methylated amorphous SiO2 (a model of SiOCH), with 2.8 Si-CH3 and 1.4 OH per nm², tricarbonyl(trimethylenemethane)ruthenium adsorbed on a full inhibitor layer of benzoic acid (bound by PhCOOH + OH* → C7H5O2* + H2O; 0.7 per nm²), 1.45 nm² cell / optB88-vdW//r2SCAN+rVV10 (remark: not checked against measurements; one patch of a glass that a learned potential made; the slab may have a lower form) / molecular adsorption energy (negative if bound): -0.80 eV
bare tungsten(110), tricarbonyl(trimethylenemethane)ruthenium adsorbed on a full inhibitor layer of butanal (bound by butanal → C4H7O* + ½ H2; 4.0 per nm²), less one molecule per cell,, in-plane cell area 1.48 nm² / rev-vdW-DF2//r2SCAN+rVV10 (remark: not checked against measurements; it binds more strongly between the inhibitors) / molecular adsorption energy (negative if bound): -0.73 eV
bare ruthenium(0001), trihydrido(trimethylamine)aluminium adsorbed on a full inhibitor layer of aniline (bound by aniline → C6H6N* + ½ H2; 1.9 per nm²), in-plane cell area 1.57 nm² / rev-vdW-DF2//r2SCAN+rVV10 (remark: not checked against measurements) / molecular adsorption energy (negative if bound): -3.23 eV